Simulation summary

Q: What does SevenNet-0 (machine-learned potential) give for Eu2HFCl2 (P-4m2) (1 + 1 superlattice)?
A: The mean atomic volume is 19 Å^3/atom.